Computed values

Crystal, Space group, Method, Remark, Highest-frequency Γ mode without LO–TO splitting [cm⁻¹]
InCrF4, "P-43m, #215", MACE-MPA-0 (machine-learned potential), without LO-TO splitting, 510
Ir2Pd4Ge2Si, "Pm, #6", PET-OMat-S (machine-learned potential), without LO-TO splitting, 358